Relaxed structures from a DFT study of interstitial H near the interface of amorphous La2O3 on amorphous SiO2

They can include metastable forms and reference structures, such as a clean host or a free molecule. Learned potentials proposed many of the starting structures, and made any amorphous part.

A periodic cell (HLa36O124Si35, charge -1), relaxed in r2SCAN:
196
Lattice="11 0 0 0 11 0 0 0 26.0342" pbc="T T T"
La 4.846 10.506 0.056
O 5.694 8.147 0.303
O 0.922 8.285 0.382
La 1.33 0.958 0.502
O 7.383 10.927 0.569
La 8.695 3.042 0.728
O 9.944 0.528 0.817
O 0.105 3.325 0.755
O 2.713 3.421 0.827
La 10.317 6.49 0.841
O 2.985 10.485 1.143
La 2.788 7.102 1.371
O 6.083 3.335 1.513
O 8.787 5.024 2.154
La 7.232 9.046 2.437
O 5.374 10.613 2.458
O 0.888 6.139 2.558
O 9.498 8.336 2.557
La 6.453 5.391 2.743
O 8.588 2.105 2.833
O 4.094 5.78 2.917
O 1.29 1.007 2.98
La 10.038 0.082 3.27
La 2.708 3.882 3.304
La 6.334 1.61 3.38
O 2.698 8.33 3.402
La 3.139 10.648 3.493
O 6.381 7.548 4
O 4.038 2.249 4.098
La 9.595 3.951 4.2
La 0.184 7.606 4.187
O 7.929 10.3 4.362
O 6.931 4.132 4.519
O 0.973 3.713 4.845
O 0.32 9.881 4.892
O 10.101 1.689 5.021
La 4.004 7.176 4.951
O 3.565 4.954 5.591
O 9.971 5.833 5.62
La 1.241 1.535 5.718
O 6.342 1.492 5.711
La 7.423 8.537 6.044
O 3.007 10.705 5.996
O 1.792 7.371 6.081
La 5.321 3.507 6.17
La 8.451 0.999 6.439
La 1.432 5.136 6.754
O 5.268 8.179 6.845
La 1.298 9.454 7.056
O 8.73 3.103 7.558
O 7.365 10.3 7.618
O 10.594 0.19 7.731
O 1.513 2.776 7.684
La 4.853 10.529 7.704
La 8.799 5.607 7.776
O 8.867 7.927 7.79
O 6.267 4.95 8.053
O 5.019 2.005 8.279
O 10.914 5.215 8.601
O 2.798 9.89 8.671
O 2.911 5.371 8.841
La 4.841 6.779 9.033
La 10.571 2.76 9.136
La 9.3 9.81 9.151
La 7.013 2.945 9.252
La 3.161 2.912 9.371
O 5.192 9.121 9.787
O 8.869 1.333 10.015
O 8.562 4.513 10.124
La 1.19 6.032 10.446
O 0.15 8.55 10.496
O 1.143 3.619 10.711
O 2.642 1.184 10.919
La 2.84 9.777 10.896
O 6.145 6.55 11.092
O 3.219 7.248 11.108
O 8.501 9.799 11.391
O 4.175 3.767 11.513
O 6.521 2.351 11.561
La 6.375 8.83 11.68
La 8.052 5.322 12.125
La 8.53 1.111 12.216
Si 5.388 3.13 12.405
O 4.837 10.494 12.465
La 2.003 2.556 12.584
O 10.65 6.21 12.633
La 10.296 8.714 12.631
La 4.269 6.067 12.78
O 0.056 1.367 13.016
O 1.965 5.052 13.113
O 1.562 9.615 13.076
O 8.905 3.321 13.195
O 6.02 4.4 13.173
O 8.191 7.589 13.307
O 4.613 2.047 13.39
Si 4.71 0.442 13.742
Si 0.601 5.589 13.798
O 5.699 7.661 13.877
O 9.483 10.643 13.991
Si 10.602 0.706 14.44
O 3.274 0.197 14.467
Si 2.045 10.121 14.519
O 10.838 4.405 14.628
Si 7.159 7.719 14.565
O 6.013 0.281 14.715
Si 9.512 3.438 14.68
O 0.991 6.793 14.867
O 0.835 10.97 15.231
O 9.958 1.982 15.273
O 3.553 6.27 15.411
O 2.565 8.828 15.364
O 7.381 9.121 15.355
O 8.341 4.07 15.619
O 7.508 6.559 15.643
Si 2.267 7.288 15.747
Si 6.65 10.422 15.95
O 5.732 4.745 16.132
Si 7.316 5.113 16.317
Si 4.243 5.227 16.538
O 3.255 3.941 16.603
O 7.725 0.332 16.75
O 5.431 9.97 16.915
O 2.06 7.223 17.338
O 1.085 2.61 17.588
Si 2.527 3.305 17.94
O 7.725 5.144 17.893
O 4.339 6.081 17.904
Si 8.278 1.095 18.065
O 9.897 1.21 18.112
O 7.631 2.574 18.191
O 3.514 2.104 18.437
Si 3.219 7.124 18.499
Si 5.182 9.601 18.474
Si 10.86 2.425 18.633
O 3.988 8.547 18.625
O 9.915 3.753 18.679
Si 8.306 3.929 18.797
O 2.296 4.478 18.953
O 6.598 9.024 19.071
O 4.813 10.96 19.266
O 7.81 0.322 19.396
Si 3.807 1.14 19.694
O 2.56 6.734 19.886
Si 7.601 9.867 20.03
O 0.435 2.114 20.13
O 2.445 0.446 20.234
O 7.916 4.144 20.345
O 9.068 9.217 20.264
H 0.665 4.74 20.499
Si 2.042 5.262 20.525
O 4.478 2.019 20.883
Si 1.154 0.983 21.054
O 3.387 4.477 21.123
O 0.061 10.815 21.223
O 0.318 8.204 21.265
Si 10.273 9.417 21.356
O 6.792 10.054 21.413
Si 4.363 3.407 21.723
Si 7.462 3.923 21.868
O 5.852 3.979 21.969
O 1.639 6.01 22.071
Si 1.379 7.544 22.325
O 2.832 8.338 22.271
O 8.008 2.491 22.444
O 1.723 1.541 22.481
O 8.035 5.12 22.786
O 9.512 9.463 22.779
Si 6.303 10.155 22.914
O 3.808 3.057 23.227
O 4.75 9.819 23.204
O 6.413 0.65 23.51
Si 3.839 8.496 23.49
Si 7.559 1.766 23.829
Si 2.553 2.127 23.755
O 4.873 7.303 23.84
O 0.806 7.926 23.81
O 7.152 9.121 23.822
Si 8.735 8.776 23.983
O 8.948 7.196 24.092
Si 8.251 5.73 24.262
O 8.788 0.978 24.57
O 1.51 3.071 24.596
O 0.936 10.457 24.818
O 3.328 1.244 24.878
O 6.958 2.823 24.863
O 3.031 8.775 24.894
O 6.815 5.997 25.015
Si 1.316 8.938 24.998
O 9.173 4.924 25.266
Si 5.488 6.903 25.311
O 9.183 9.409 25.401
La 4.847 3.578 25.671
O 1.368 5.54 25.888
Si 8.82 10.937 25.871
Si 1.385 3.958 26.018
O 4.498 5.847 26.023

A periodic cell (HLa36O124Si35, charge -1), relaxed in r2SCAN:
196
Lattice="11 0 0 0 11 0 0 0 26.0342" pbc="T T T"
Si 1.429 3.711 0.053
O 5.755 8.073 0.318
O 7.465 10.752 0.432
La 1.387 0.641 0.451
La 10.476 6.355 0.727
O 9.997 0.403 0.839
La 8.784 2.938 0.8
O 2.812 3.212 0.828
O 0.188 3.138 0.925
O 3.074 10.101 1.069
La 2.867 7.336 1.284
O 6.104 3.383 1.558
O 8.91 4.951 2.186
O 5.445 10.755 2.333
O 1.056 6.242 2.431
La 7.295 9.107 2.445
O 9.538 8.411 2.549
La 6.545 5.479 2.704
O 1.333 0.671 2.926
O 8.579 2.031 2.921
O 4.19 5.921 2.87
La 2.773 4.12 3.197
La 10.084 0.01 3.321
La 6.318 1.718 3.416
O 2.723 8.382 3.419
La 3.295 10.603 3.427
O 6.439 7.601 4.005
O 3.813 2.293 4.202
La 0.149 7.528 4.177
La 9.62 3.924 4.253
O 7.89 10.325 4.385
O 6.873 4.188 4.476
O 1.024 3.905 4.714
O 10.33 1.702 5.029
La 4.047 7.246 4.962
O 10.961 9.662 5.058
La 1.577 1.718 5.502
O 3.603 5.053 5.577
O 9.915 5.855 5.624
O 6.431 1.622 5.709
O 2.967 10.695 5.943
O 1.779 7.418 6.077
La 7.509 8.539 6.053
La 5.337 3.594 6.207
La 8.55 0.982 6.365
La 1.465 5.205 6.765
O 5.335 8.213 6.837
La 1.248 9.524 7.034
O 1.631 2.799 7.584
O 8.798 3.067 7.572
O 7.413 10.356 7.589
La 8.809 5.609 7.839
La 4.885 10.476 7.759
O 10.55 0.24 7.921
O 8.831 7.92 7.919
O 6.254 4.943 8.055
O 5.037 1.995 8.304
O 10.938 5.208 8.595
O 2.848 9.705 8.662
O 2.91 5.398 8.854
La 10.655 2.599 9.031
La 4.842 6.817 9.076
La 9.222 9.844 9.236
La 7.058 2.918 9.253
La 3.2 2.943 9.355
O 5.329 9.104 9.751
O 8.877 1.393 10.104
O 8.463 4.613 10.133
La 1.157 5.988 10.463
O 0.174 8.738 10.615
O 1.125 3.636 10.684
O 2.512 1.186 10.82
La 2.607 9.759 10.895
O 6.048 6.584 11.18
O 3.151 7.278 11.169
O 4.104 3.812 11.532
O 8.435 9.852 11.499
O 6.488 2.449 11.578
La 6.297 8.877 11.748
La 7.962 5.358 12.147
La 8.495 1.181 12.293
Si 5.325 3.186 12.421
O 4.669 10.5 12.433
La 1.954 2.566 12.536
O 10.624 6.271 12.652
La 10.238 8.775 12.729
La 4.187 6.117 12.864
O 10.98 1.492 13.085
O 5.913 4.44 13.246
O 1.878 5.032 13.214
O 1.484 9.735 13.166
O 8.793 3.397 13.286
O 4.546 2.061 13.357
O 8.129 7.59 13.382
Si 4.652 0.458 13.707
Si 0.522 5.646 13.856
O 5.631 7.705 13.96
O 9.473 10.726 14.086
O 3.282 0.236 14.549
Si 10.563 0.827 14.519
O 6.045 0.291 14.567
Si 7.097 7.747 14.634
Si 1.998 10.229 14.602
O 10.67 4.561 14.735
Si 9.392 3.537 14.771
O 0.939 6.874 14.898
O 0.829 0.145 15.305
O 9.895 2.092 15.349
O 7.358 9.163 15.397
O 2.457 8.929 15.463
O 3.475 6.391 15.565
O 8.19 4.11 15.72
O 7.411 6.613 15.754
Si 2.16 7.39 15.843
Si 6.635 10.51 15.883
O 5.598 4.866 16.359
Si 7.209 5.179 16.447
O 7.683 0.451 16.685
Si 4.127 5.413 16.757
O 5.378 10.161 16.836
O 3.08 4.179 16.908
O 1.909 7.334 17.43
O 0.977 2.742 17.726
Si 8.207 1.151 18.043
O 7.672 5.197 18.012
O 9.824 1.269 18.102
O 4.168 6.262 18.126
O 7.549 2.621 18.23
Si 2.359 3.464 18.175
Si 5.129 9.768 18.387
O 3.867 8.803 18.489
Si 3.066 7.395 18.611
O 3.399 2.34 18.701
Si 10.75 2.438 18.744
O 9.807 3.76 18.908
Si 8.194 3.952 18.908
O 6.517 9.101 18.962
O 4.808 0.134 19.2
O 1.935 4.545 19.303
O 7.762 0.334 19.352
Si 3.76 1.198 19.785
Si 7.599 9.845 19.926
O 2.455 7.154 20.022
O 9.073 9.197 20.08
O 2.414 0.416 20.237
O 0.348 2.025 20.198
O 7.71 4.125 20.437
O 0.431 8.218 20.823
Si 2.143 4.72 20.923
O 4.454 1.965 21.042
Si 1.106 0.883 21.089
O 3.777 4.592 21.11
Si 10.305 9.28 21.174
O 10.997 10.74 21.241
O 6.872 9.949 21.358
H 1.582 3.524 21.532
Si 1.716 7.507 21.619
O 1.47 5.882 21.805
Si 4.439 3.351 21.879
Si 7.496 3.871 22.005
O 3.261 8.053 22.039
O 5.917 3.762 22.345
O 1.721 1.354 22.521
O 8.176 2.487 22.528
O 9.565 9.075 22.59
O 8.055 5.124 22.848
Si 6.452 10.063 22.876
O 1.106 7.992 23.198
O 4.909 9.715 23.186
O 3.627 3.097 23.274
O 6.581 0.566 23.446
Si 4.064 8.32 23.367
Si 2.535 1.962 23.788
O 5.135 7.186 23.811
O 7.295 9.032 23.791
Si 7.683 1.692 23.865
Si 8.864 8.633 23.935
O 9.036 7.074 24.286
Si 8.314 5.614 24.361
O 8.941 0.932 24.567
Si 1.447 8.765 24.576
O 1.097 10.318 24.648
O 1.43 2.74 24.71
O 3.161 8.605 24.696
O 3.444 1.104 24.828
O 7.02 2.662 24.947
O 6.904 5.847 25.185
O 9.261 4.729 25.267
Si 5.577 6.812 25.343
O 9.398 9.379 25.255
La 4.915 3.546 25.684
Si 8.931 10.832 25.814
O 1.412 5.275 25.851
O 0.969 8.019 25.94
O 4.494 5.815 25.995
La 4.949 10.427 25.979

A periodic cell (HLa36O124Si35, charge +1), relaxed in r2SCAN:
196
Lattice="11 0 0 0 11 0 0 0 26.0342" pbc="T T T"
Si 1.361 3.931 0.053
La 4.932 10.447 0.093
O 5.72 8.098 0.251
O 0.969 8.245 0.356
La 1.354 0.909 0.491
O 7.437 10.812 0.574
O 9.998 0.442 0.798
La 8.725 3.012 0.763
O 2.728 3.367 0.804
O 0.121 3.329 0.9
La 10.331 6.475 0.905
O 3.032 10.487 1.084
La 2.83 7.026 1.381
O 6.116 3.262 1.526
O 8.781 4.997 2.164
O 5.398 10.548 2.433
La 7.267 8.969 2.473
O 0.914 6.104 2.571
O 9.538 8.297 2.551
O 8.616 2.047 2.821
La 6.473 5.31 2.808
O 1.311 0.957 2.925
O 4.113 5.719 2.905
La 10.062 0.045 3.275
La 2.724 3.812 3.317
La 6.371 1.525 3.43
O 2.739 8.292 3.378
La 3.14 10.619 3.491
O 6.411 7.477 4.032
O 4.08 2.194 4.068
La 9.649 3.905 4.199
La 0.218 7.577 4.208
O 7.926 10.275 4.343
O 6.98 4.018 4.552
O 0.999 3.646 4.863
O 0.358 9.855 4.885
O 10.106 1.65 5.026
La 4.024 7.138 4.955
O 3.584 4.905 5.582
O 10.023 5.789 5.612
O 6.295 1.387 5.768
La 1.228 1.492 5.787
O 3.013 10.694 5.974
O 1.823 7.347 6.076
La 7.416 8.54 6.078
La 5.327 3.459 6.183
La 8.459 0.996 6.468
La 1.44 5.111 6.751
O 5.26 8.173 6.85
La 1.311 9.421 7.056
O 8.728 3.094 7.568
O 10.59 0.161 7.713
O 1.5 2.773 7.719
La 8.801 5.598 7.748
O 7.376 10.294 7.651
La 4.857 10.566 7.675
O 8.886 7.921 7.782
O 6.262 4.948 8.049
O 5.003 2.02 8.295
O 10.908 5.223 8.588
O 2.79 9.939 8.656
O 2.899 5.401 8.839
La 4.832 6.795 9.011
La 10.561 2.792 9.174
La 9.301 9.807 9.163
La 7.007 2.96 9.258
La 3.16 2.954 9.382
O 5.172 9.132 9.789
O 8.862 1.345 10.035
O 8.573 4.522 10.124
La 1.147 6.083 10.422
O 0.12 8.557 10.517
O 1.131 3.679 10.734
O 2.612 1.225 10.919
La 2.827 9.814 10.873
O 6.118 6.567 11.101
O 3.172 7.287 11.112
O 8.487 9.813 11.424
O 4.156 3.818 11.539
O 6.522 2.439 11.582
La 6.348 8.853 11.669
La 8.025 5.341 12.111
La 8.502 1.139 12.224
Si 5.377 3.195 12.43
O 4.815 10.543 12.433
La 1.976 2.586 12.572
O 10.631 6.237 12.638
La 4.229 6.101 12.748
La 10.265 8.745 12.651
O 10.987 1.456 13.034
O 1.522 9.724 13.065
O 5.987 4.46 13.224
O 1.927 5.052 13.226
O 8.829 3.36 13.261
O 4.611 2.096 13.404
O 8.161 7.586 13.364
Si 4.713 0.488 13.708
Si 0.543 5.622 13.829
O 5.644 7.697 13.893
O 9.469 10.69 14.046
O 3.298 0.248 14.48
Si 10.573 0.78 14.459
Si 2.03 10.222 14.495
O 6.054 0.309 14.644
Si 7.099 7.722 14.585
Si 9.444 3.487 14.732
O 10.728 4.508 14.712
O 0.921 6.861 14.89
O 0.85 0.091 15.237
O 9.947 2.048 15.332
O 2.536 8.91 15.333
O 3.488 6.34 15.413
O 7.324 9.107 15.418
O 8.261 4.064 15.714
O 7.381 6.555 15.691
Si 2.207 7.387 15.703
Si 6.661 10.478 15.9
O 5.609 4.737 16.227
Si 7.223 5.114 16.363
Si 4.251 5.497 16.61
O 7.768 0.364 16.696
O 5.42 10.187 16.917
O 3.093 4.466 17.161
O 2.071 7.38 17.326
O 0.961 2.913 17.724
O 4.528 6.557 17.801
Si 8.254 1.113 18.023
O 7.576 5.148 17.966
O 9.884 1.276 18.119
O 7.564 2.568 18.175
Si 2.394 3.468 18.166
Si 3.309 7.475 18.369
Si 5.182 9.856 18.469
O 3.411 2.33 18.603
O 3.863 8.944 18.648
Si 10.707 2.518 18.696
O 9.752 3.808 18.881
Si 8.116 3.927 18.873
O 6.516 9.133 19.076
O 4.87 0.23 19.282
O 7.853 0.331 19.363
O 1.874 4.327 19.646
O 2.768 6.817 19.726
Si 3.791 1.285 19.797
Si 7.603 9.894 20.019
H 1.252 3.674 20.114
O 0.433 2.258 20.177
O 9.055 9.192 20.231
O 2.433 0.545 20.266
O 7.627 4.04 20.404
Si 2.55 5.567 20.661
O 4.399 2.206 20.978
Si 1.109 1.018 21.082
O 3.919 4.86 21.067
O 0.012 10.855 21.101
O 0.361 8.251 21.218
Si 10.256 9.434 21.314
O 6.846 10.13 21.412
O 1.493 5.951 21.805
Si 4.43 3.546 21.878
Si 7.485 3.804 21.994
O 2.885 8.073 22.231
Si 1.338 7.535 22.298
O 5.905 3.849 22.39
O 1.617 1.599 22.492
O 8.046 2.348 22.46
O 8.188 4.998 22.792
O 9.561 9.458 22.755
Si 6.315 10.102 22.905
O 4.76 9.698 23.067
O 3.458 3.386 23.15
Si 3.891 8.379 23.458
O 6.382 0.572 23.572
Si 2.444 2.225 23.767
O 4.922 7.197 23.804
O 0.825 7.824 23.784
O 7.187 9.052 23.764
Si 7.587 1.647 23.871
O 9.013 7.146 23.944
Si 8.773 8.722 23.942
Si 8.346 5.689 24.252
O 8.819 0.828 24.544
O 3.382 1.366 24.747
O 1.341 3.015 24.663
O 0.995 10.393 24.73
O 3.058 8.694 24.822
O 7.031 2.728 24.896
O 6.901 5.972 24.966
Si 1.359 8.883 24.978
O 9.26 4.921 25.284
Si 5.55 6.828 25.291
O 9.223 9.301 25.377
La 4.891 3.487 25.724
O 1.385 5.505 25.892
Si 8.869 10.831 25.877
O 4.571 5.766 26.001

A periodic cell (HLa36O124Si35, net moment 1 μB), relaxed in r2SCAN:
196
Lattice="11 0 0 0 11 0 0 0 26.0342" pbc="T T T"
Si 1.363 3.869 0.059
La 4.905 10.42 0.06
O 5.726 8.068 0.257
O 0.942 8.174 0.333
La 1.34 0.84 0.466
O 7.412 10.808 0.566
O 9.975 0.41 0.8
La 8.714 2.963 0.756
O 2.733 3.326 0.819
O 0.117 3.272 0.904
La 10.324 6.419 0.886
O 3.017 10.417 1.085
La 2.811 7.005 1.373
O 6.102 3.242 1.523
O 8.78 4.958 2.165
O 5.388 10.531 2.43
La 7.256 8.956 2.456
O 0.903 6.07 2.573
O 9.528 8.275 2.562
O 8.604 2.016 2.832
La 6.465 5.29 2.78
O 1.3 0.902 2.921
O 4.106 5.702 2.912
La 10.056 0.013 3.274
La 2.724 3.793 3.308
La 6.354 1.509 3.417
O 2.717 8.262 3.383
La 3.14 10.587 3.478
O 6.404 7.462 4.018
O 4.061 2.165 4.078
La 9.645 3.881 4.191
La 0.211 7.549 4.204
O 7.919 10.248 4.348
O 6.966 4.011 4.539
O 1.002 3.624 4.859
O 0.337 9.822 4.905
O 10.115 1.627 5.022
La 4.023 7.118 4.95
O 3.589 4.888 5.588
O 10.018 5.762 5.613
O 6.305 1.38 5.759
La 1.238 1.468 5.775
O 3.017 10.655 5.967
O 1.823 7.323 6.083
La 7.426 8.511 6.064
La 5.337 3.448 6.184
La 8.463 0.973 6.457
La 1.449 5.084 6.753
O 5.27 8.151 6.843
La 1.319 9.398 7.062
O 8.741 3.069 7.568
O 7.388 10.27 7.639
O 10.601 0.151 7.72
O 1.513 2.745 7.713
La 4.869 10.538 7.67
La 8.816 5.576 7.758
O 8.895 7.899 7.782
O 6.28 4.926 8.047
O 5.02 1.994 8.294
O 10.925 5.197 8.594
O 2.801 9.945 8.658
O 2.916 5.369 8.838
La 4.851 6.768 9.023
La 10.574 2.761 9.174
La 9.317 9.788 9.16
La 7.022 2.936 9.263
La 3.171 2.916 9.385
O 5.188 9.107 9.78
O 8.869 1.327 10.039
O 8.584 4.503 10.125
La 1.182 6.05 10.432
O 0.152 8.544 10.503
O 1.148 3.645 10.732
O 2.635 1.202 10.934
La 2.858 9.794 10.878
O 6.149 6.55 11.095
O 3.208 7.258 11.106
O 8.515 9.794 11.415
O 4.172 3.797 11.527
O 6.531 2.402 11.577
La 6.38 8.833 11.665
La 8.051 5.327 12.118
La 8.516 1.115 12.237
Si 5.39 3.17 12.419
O 4.858 10.533 12.412
La 1.995 2.571 12.587
O 10.663 6.228 12.636
La 10.305 8.728 12.646
La 4.259 6.089 12.771
O 0.01 1.421 13.002
O 1.579 9.676 13.073
O 8.854 3.342 13.242
O 6.009 4.438 13.201
O 1.961 5.05 13.187
O 4.62 2.075 13.396
O 8.197 7.581 13.351
Si 4.76 0.466 13.7
Si 0.583 5.606 13.821
O 5.688 7.696 13.878
O 9.515 10.655 14.033
Si 10.612 0.756 14.441
O 3.367 0.182 14.487
Si 2.077 10.181 14.508
O 6.134 0.313 14.595
Si 7.141 7.723 14.582
Si 9.476 3.468 14.716
O 10.779 4.463 14.67
O 0.96 6.823 14.896
O 0.9 0.087 15.208
O 9.966 2.02 15.294
O 3.537 6.333 15.409
O 2.533 8.878 15.377
O 7.367 9.114 15.401
O 8.308 4.074 15.688
O 7.428 6.556 15.681
Si 2.24 7.341 15.737
Si 6.724 10.499 15.883
O 5.662 4.728 16.177
Si 7.26 5.111 16.355
Si 4.252 5.39 16.585
O 7.829 0.375 16.683
O 3.127 4.277 16.942
O 5.468 10.235 16.873
O 2.095 7.292 17.353
O 0.983 2.867 17.725
O 4.494 6.381 17.844
Si 8.298 1.132 18.026
O 7.617 5.147 17.952
O 9.908 1.309 18.121
O 7.581 2.577 18.162
Si 2.392 3.518 18.169
Si 3.348 7.403 18.395
Si 5.198 9.864 18.416
O 3.927 8.888 18.497
O 3.417 2.362 18.632
H 10.482 6.663 18.718
Si 10.769 2.529 18.752
O 9.774 3.807 18.91
Si 8.152 3.924 18.871
O 6.537 9.148 19.033
O 4.843 0.21 19.246
O 7.861 0.342 19.358
O 1.974 4.531 19.373
Si 3.775 1.285 19.78
O 2.888 6.925 19.842
Si 7.606 9.902 20.001
O 0.391 2.158 20.212
O 9.05 9.194 20.234
O 2.44 0.508 20.261
O 7.621 4.041 20.394
Si 2.522 5.516 20.531
O 4.413 2.137 21.007
Si 1.115 0.985 21.078
O 3.857 4.795 21.081
O 0.335 8.19 21.206
O 0.049 10.786 21.165
Si 10.261 9.393 21.32
O 6.822 10.102 21.393
O 1.498 5.914 21.733
Si 4.405 3.506 21.866
Si 7.461 3.793 21.976
O 2.867 8.076 22.246
Si 1.343 7.464 22.253
O 5.887 3.836 22.375
O 1.648 1.517 22.513
O 8.028 2.339 22.457
O 8.162 4.981 22.797
O 9.55 9.388 22.76
Si 6.306 10.069 22.89
O 4.753 9.671 23.101
O 3.502 3.309 23.198
Si 3.876 8.345 23.46
O 6.386 0.535 23.567
O 7.172 9.009 23.747
Si 2.461 2.157 23.768
O 4.915 7.167 23.814
O 0.826 7.745 23.756
Si 7.575 1.628 23.857
Si 8.754 8.68 23.948
O 8.993 7.104 24.018
Si 8.32 5.64 24.265
O 8.812 0.82 24.544
O 1.357 2.945 24.681
O 0.969 10.319 24.734
O 3.378 1.294 24.783
O 3.046 8.64 24.836
O 7.012 2.693 24.899
Si 1.339 8.804 24.948
O 6.873 5.91 24.989
O 9.234 4.858 25.29
Si 5.536 6.798 25.298
O 9.188 9.282 25.381
La 4.88 3.469 25.691
O 1.376 5.445 25.904
Si 8.845 10.812 25.867
O 4.55 5.747 26.02

A periodic cell (HLa36O124Si35, charge -1), relaxed in r2SCAN:
196
Lattice="11 0 0 0 11 0 0 0 26.0342" pbc="T T T"
Si 1.447 3.817 0.026
O 4.559 5.771 0.02
La 4.894 10.406 0.097
O 5.797 8.047 0.286
O 0.956 8.075 0.32
La 1.363 0.812 0.523
O 7.41 10.878 0.612
O 9.97 0.442 0.826
La 8.729 2.938 0.763
O 0.146 3.261 0.823
La 10.404 6.297 0.828
O 2.772 3.354 0.903
O 2.99 10.289 1.151
La 2.846 7.017 1.379
O 6.175 3.253 1.565
O 8.829 4.953 2.183
La 7.283 8.962 2.434
O 5.388 10.531 2.472
O 0.967 6.024 2.559
O 9.549 8.361 2.63
La 6.497 5.305 2.786
O 8.623 2.024 2.867
O 4.146 5.711 2.943
O 1.325 0.909 2.976
La 10.056 -0.001 3.293
La 2.719 3.827 3.328
La 6.369 1.506 3.415
O 2.705 8.239 3.417
La 3.147 10.557 3.507
O 6.426 7.486 4.017
O 4.106 2.233 4.118
La 9.628 3.875 4.222
La 0.231 7.543 4.171
O 7.915 10.282 4.36
O 6.995 4.047 4.568
O 0.989 3.631 4.879
O 0.35 9.808 4.911
O 10.121 1.617 5.047
La 4.031 7.115 4.967
O 3.565 4.907 5.615
O 10.031 5.782 5.62
O 6.303 1.386 5.772
La 1.239 1.476 5.784
La 7.422 8.545 6.042
O 3.015 10.667 5.979
O 1.822 7.332 6.098
La 5.313 3.442 6.155
La 8.454 0.993 6.466
La 1.421 5.104 6.758
O 5.263 8.172 6.84
La 1.295 9.398 7.061
O 8.728 3.107 7.55
O 7.371 10.289 7.643
O 10.585 0.152 7.715
O 1.478 2.765 7.729
La 8.794 5.606 7.737
La 4.851 10.55 7.674
O 8.893 7.925 7.759
O 6.257 4.959 8.044
O 4.984 2.021 8.287
O 10.894 5.23 8.603
O 2.77 9.978 8.659
O 2.885 5.388 8.852
La 4.823 6.783 9.009
La 9.292 9.807 9.143
La 10.543 2.804 9.18
La 6.99 2.973 9.234
La 3.138 2.931 9.388
O 5.155 9.122 9.754
O 8.831 1.36 10.011
O 8.549 4.534 10.11
La 1.158 6.078 10.439
O 0.132 8.577 10.483
O 1.105 3.679 10.742
O 2.582 1.232 10.94
La 2.782 9.813 10.87
O 6.115 6.58 11.076
O 3.176 7.291 11.107
O 8.46 9.826 11.383
O 6.473 2.413 11.542
O 4.123 3.828 11.515
La 6.324 8.868 11.645
La 8.007 5.371 12.097
La 8.47 1.146 12.203
Si 5.344 3.19 12.394
O 4.766 10.549 12.377
La 1.944 2.602 12.594
La 10.245 8.758 12.625
O 10.653 6.289 12.655
La 4.221 6.114 12.771
O 10.983 1.386 12.948
O 1.508 9.644 13.065
O 8.842 3.389 13.17
O 5.978 4.452 13.172
O 1.941 5.093 13.181
O 8.146 7.62 13.317
O 4.57 2.097 13.368
Si 4.658 0.482 13.664
Si 0.571 5.65 13.834
O 5.643 7.727 13.847
O 9.433 10.673 13.987
O 3.237 0.242 14.416
Si 10.547 0.757 14.395
Si 1.996 10.184 14.492
O 5.982 0.28 14.596
O 10.759 4.481 14.634
Si 7.094 7.754 14.555
Si 9.443 3.505 14.657
O 0.957 6.829 14.943
O 0.801 0.062 15.19
O 9.907 2.043 15.196
O 3.543 6.377 15.41
O 2.508 8.911 15.37
O 7.307 9.141 15.376
O 8.274 4.112 15.618
O 7.395 6.582 15.635
Si 2.245 7.372 15.764
Si 6.582 10.479 15.883
O 5.649 4.749 16.16
Si 7.244 5.141 16.33
Si 4.249 5.422 16.591
O 7.628 0.424 16.654
O 5.36 10.128 16.884
O 3.102 4.348 16.951
O 2.135 7.346 17.38
O 0.97 2.904 17.543
O 9.792 1.357 17.79
O 4.532 6.418 17.835
Si 8.199 1.214 17.934
O 7.643 5.208 17.91
O 7.496 2.666 18.093
Si 2.339 3.52 18.131
Si 3.376 7.392 18.448
Si 10.742 2.452 18.537
Si 5.188 9.882 18.475
O 3.405 2.4 18.578
O 9.787 3.781 18.744
O 3.967 8.856 18.669
Si 8.183 3.959 18.807
O 6.594 9.27 19.063
O 4.795 0.253 19.22
O 7.852 0.496 19.334
O 1.892 4.483 19.374
Si 3.756 1.362 19.779
O 2.897 6.825 19.848
O 0.307 1.85 19.863
Si 7.654 10.066 20.022
O 9.127 9.444 20.283
O 2.435 0.718 20.372
O 7.737 4.084 20.358
Si 2.392 5.466 20.556
O 4.554 2.232 20.906
O 0.397 8.414 21.198
Si 1.13 1.272 21.287
O 3.629 4.734 21.275
Si 10.322 9.619 21.412
O 6.852 10.233 21.415
O 0.055 0.02 21.501
O 1.327 6.004 21.664
H 0.896 2.642 21.843
Si 4.442 3.496 21.889
Si 7.492 3.849 21.93
Si 1.319 7.553 22.21
O 2.89 8.031 22.241
O 5.916 4.014 22.259
O 7.971 2.372 22.449
O 2.106 0.985 22.78
O 8.22 5.007 22.784
O 9.546 9.373 22.808
Si 6.308 10.107 22.897
O 4.76 9.679 23.082
O 3.766 3.086 23.308
Si 3.881 8.357 23.451
O 6.381 0.551 23.626
O 0.817 7.794 23.731
O 7.159 9.016 23.738
O 4.925 7.194 23.847
Si 7.562 1.667 23.862
Si 2.709 1.932 23.884
Si 8.737 8.692 23.983
O 8.976 7.115 24.124
Si 8.318 5.63 24.27
O 8.803 0.872 24.571
O 1.575 2.817 24.713
O 3.04 8.667 24.822
O 7.022 2.746 24.902
O 0.914 10.297 24.884
O 6.854 5.86 24.974
Si 1.334 8.785 24.964
O 3.602 1.251 25.081
O 9.226 4.826 25.288
Si 5.556 6.796 25.311
O 9.135 9.315 25.422
La 4.916 3.479 25.738
O 1.429 5.391 25.833
Si 8.835 10.855 25.887
